First-principles data

rev-vdW-DF2//r²SCAN+rVV10 gives the reaction O-In(NMe2)2* + NH3 → O-In(NH2)(NMe2)* + HNMe2 (co-reactant's ligand exchange; following O-H* + In(NMe2)3 → O-In(NMe2)2* + HNMe2; the grafted In is bonded to one O and one OH of the surface) on α-cristobalite SiO2(101) with a single-silanol density of 4.9 nm⁻² (periodic cell with a 1.63 nm² cross section) (remark: r2SCAN+rVV10 missed its lab check on barriers; a barrierless path may exist; a higher saddle may lie on the way; a lower path may exist; the saddle covers only a later part of the step; the starting surface has a lower form) a forward barrier from the adsorbed state of 0.30 eV and an energy of the activated complex with the isolated reactants taken as zero of -0.46 eV.

rev-vdW-DF2//r²SCAN+rVV10 predicts that the reaction NH2N(CH3)2(g) → NH2* + N(CH3)2* (dissociative adsorption; NH2 goes to the N atom and N(CH3)2 to the Al atom) at two top atoms that face each other across a trough (bare Al and bare N) on clean AlN(10-10) (1.23 nm² cell) (remark: r2SCAN+rVV10 missed its lab check on barriers) has a forward barrier from the adsorbed state of 2.40 eV, an energy of the activated complex with the isolated reactants taken as zero of -0.26 eV and a barrier ΔE‡ to the back reaction of 0.77 eV.

rev-vdW-DF2//r²SCAN+rVV10 predicts that the reaction H2(g) + CH3* → H* + CH4(g) (exchange with a surface group; the molecule's H atom bonds to the surface group's C atom, and the rest of the molecule stays on the surface) at a surface Ga atom on otherwise clean GaAs(001) surface in its c(4×4)α reconstruction (H-capped neighbouring As, middle dimer of the block, lateral cell 1.28 nm²) (remark: not checked against measurements) has an Ea (relative to the adsorbed state) of 1.66 eV, a ΔE‡ measured from the infinitely separated reactants of 1.61 eV, an Ea,rev (from adsorbed products) of 1.22 eV and a ΔE‡_overall, largest rise from any state to a subsequent one, desorption step included of 1.66 eV.

HSE06-D3(BJ)//r²SCAN+rVV10 with a ωB97M-V cluster correction gives the etch step (*Si)(*SiH)2Si(CH3) + H2O(g) → (*Si)(*SiH)Si(CH3)(OH) + *SiH2 (H2O breaking the Si-Si chain bond) on Si(110), with one H on each top Si atom (1.25 nm² cell) (remark: r2SCAN+rVV10 missed its lab check on barriers) a forward barrier from the adsorbed state of 2.75 eV, a transition-state energy minus the sum of the isolated reactant energies of 2.59 eV and a backward activation energy Ea,b of 2.00 eV.

ωB97M-V//r²SCAN+rVV10 predicts that the reaction I* + H* → HI(g) (recombinative desorption) at the two atoms of one dimer (Si-I and Ge-H) on otherwise H-passivated Si(001)-2×1 surface (2.36 nm² slab cell) (remark: r2SCAN+rVV10 missed its lab check on barriers; a lower path may exist; no saddle was found) has an Ea of 2.91 eV.

rev-vdW-DF2//r²SCAN+rVV10 gives the reaction NH2* → NH* + H* (decomposition of an adsorbed fragment; the group's H moves to a surface Ge atom that is two bonds from its site, and its N atom bonds to a surface Ge atom that is bonded to its site) at neighbouring atoms of two dimers in one row (Ge-NH2 and Ge-H) on otherwise unpassivated Ge(001)-(2×1) (2.56 nm² slab cell) (remark: r2SCAN+rVV10 missed its lab check on barriers; a spin crossing wasn't calculated; a state with two lone dangling bonds may have a lower, spin-polarized form; may be too high, as neighbouring dimers tilt alike at a saddle) an Ea of 1.82 eV.

HSE06-D3(BJ)//r²SCAN+rVV10 predicts that the etch step *PH2 + *PH → *P + PH3(g) (PH3 forming from PH2 and a neighbouring PH; once the site has reacted with 3 HF) on bare GaP(110) (1.25 nm² cell) (remark: not checked against measurements; the initial surface may have a lower form) has an Ea of 0.84 eV.

r²SCAN+rVV10 predicts that the reaction Sn (adatom) + Si (top layer) → Sn (top layer) + Si (adatom) (an adatom's exchange into the top layer) on clean Si0.5Ge0.5(001)-2×1, strained to the lattice of Si (−2.0%) (2.36 nm² cell) (remark: not checked against measurements; a structure isn't fully relaxed; one random arrangement of the alloy) has an Ea of 1.63 eV and a ΔE‡_rev of 1.01 eV.

HSE06-D3(BJ)//r²SCAN+rVV10 with a ωB97M-V cluster correction predicts that the reaction N-H* + N-Ti(OiPr)3* → (N)2Ti(OiPr)2* + iPrOH (later ligand exchange; following N-H* + Ti(OiPr)4 → N-Ti(OiPr)3* + iPrOH; the grafted Ti is bonded to one NH of the surface) on β-Si3N4(0001) with 6.0 NH2 and 6.0 NH per nm² (1.50 nm² cell) (remark: r2SCAN+rVV10 missed its lab check on barriers; may be largely strain) has an Ea of 1.17 eV, an activation barrier for the reverse reaction, starting from the adsorbed products of 0.25 eV and an effective activation barrier E_eff (maximum height of any state above any preceding state, desorption included) of 1.50 eV.

r²SCAN+rVV10 predicts that the reaction GeH4(g) + H* → GeH3* + H2(g) (exchange with a surface group; the molecule's H atom bonds to the surface group's H atom, and the rest of the molecule stays on the surface) at a surface N atom on H-precovered InN(000-1) (three-quarters of the surface atoms H-terminated, A = 1.30 nm² per cell) (remark: not checked against measurements; the saddle covers only part of the step) has an Ea (relative to the adsorbed state) of 0.98 eV, a ΔE‡ measured from the infinitely separated reactants of 0.66 eV, an Ea,rev (from adsorbed products) of 0.63 eV and a ΔE‡_overall, largest rise from any state to a subsequent one, desorption step included of 0.98 eV.

r²SCAN+rVV10 predicts that the reaction W(CO)6 → W(CO)5* + CO* (dissociative adsorption) on bare Nb(110) (1.23 nm² cell) (remark: this method missed its lab check on barriers; a higher saddle may lie on the way; a lower path may exist; the saddle covers only a later part of the step; the saddle may be that of another motion) has an Ea (relative to the adsorbed state) of 0.87 eV and a ΔE‡ measured from the infinitely separated reactants of -6.84 eV.

r²SCAN on r²SCAN+rVV10 geometries gives the reaction Si-O + HBr → Si-Br + H-O of one molecule with one Si-O bond in a-Hf2Si2O5N2 (at the bond with the most stable TS found) (remark: barely checked against measurements; a learned potential made the glass; probably about 0.2 eV too low, to judge by coupled cluster on molecules; the search is unsure in glasses with a metal; the molecule may have easier ways to react; the attacked bond doesn't fully break; includes the molecule's move from another atom, where it may react more easily) a transition-state energy above the molecule's lowest state beside the bond of 0.42 eV.

rev-vdW-DF2 on r²SCAN+rVV10 geometries predicts that the reaction Hf-O + CH3OH → Hf-OCH3 + H-O of one molecule with one Hf-O bond in a-HfSiO4 (local geometry of one 2 Å bond selected for an energetically low transition state: target Hf linked to 6 O, outgoing O to 1 Si and 1 Hf at 164° relative to the reacting bond) (remark: barely checked against measurements; a learned potential made the glass; other bonds change too; probably about 0.2 eV too low, to judge by coupled cluster on molecules; the search is unsure in glasses with a metal; includes the molecule's move from another atom, where it may react more easily) has a transition-state energy above the molecule's lowest state beside the bond of 0.34 eV.

HSE06-D3(BJ)//r²SCAN+rVV10 gives the reaction C(CH3)3* → H* + CH2C(CH3)2(g) (β-hydride elimination; the group's β H atom goes to a surface P atom that is bonded to its site) at the two atoms of one dimer (In-C(CH3)3 and bare P) on otherwise clean mixed-dimer InP(001)-(2×4) surface (2.77 nm² slab cell) (remark: not checked against measurements) an Ea of 1.21 eV and an Ea,rev (from adsorbed products) of 1.36 eV.

RPBE//r²SCAN+rVV10 gives the reaction AlMe3 → AlMe2* + Me* (dissociative adsorption) on bare wurtzite ZnO(10-10) (1.34 nm² cell) (remark: r2SCAN+rVV10 missed its lab check on barriers) an Ea (relative to the adsorbed state) of 1.35 eV, a ΔE‡ measured from the infinitely separated reactants of 0.18 eV, a ΔE‡_rev of -0.05 eV and an effective energy barrier (largest climb from any state to any later state on the path) of 1.39 eV.

ωB97M-V//r²SCAN+rVV10 gives the reaction BCl3 → BCl2* + Cl* (dissociative adsorption) on clean α-Al2O3(0001) surface (1.37 nm² slab cell) (remark: r2SCAN+rVV10 missed its lab check on barriers) an Ea (relative to the adsorbed state) of 0.07 eV and a ΔE‡ measured from the infinitely separated reactants of -2.02 eV.